First-principles data

We ran ωB97M-V/SMD//B3LYP-D4 with no outer waters on [Fe(CH2N5)(CH3N5)(OH)2(H2O)2] in aqueous solution (octahedral, sextet, ligand bound by 2 ring N, protonated at ring N; ligand, in any protonation state: 5-aminotetrazolate) and found that its lowest Wiberg bond order from Fe to the ligand's ring N is 0.24, its highest Wiberg bond order from Fe to the ligand's ring N is 0.25, its smallest Wiberg bond order among the Fe–OH bonds is 0.50, its highest WBI among the Fe–OH bonds is 0.54, its lowest Fe–OH2 Wiberg bond index is 0.13 and its maximum Fe–OH₂ Wiberg bond index is 0.15.